ScIn2AlO6 (R3), under uniaxial strain of +2% in the [0001] direction by RPBE -> electron effective mass 0.33 m_e
ScAlN2 (P3m1), P = 3 GPa by GGA-PBE -> lattice constant a 3.324 Å, lattice constant c 5.163 Å, density 3.360 g/cm³, mean distance to the nearest neighbour 1.942 Å, shortest distance from N to its first shell of neighbours 1.882 Å, longest distance from N to its first shell of neighbours 2.153 Å
In5GaSb6 (Pm) by GGA-PBE -> mean distance from the Sb site to its 4 nearest neighbours 2.842 Å
MnNbP2 (P-3m1) by PET-OMat-S (machine-learned potential) (remark: without LO-TO splitting) -> highest zone-center phonon 355 cm-1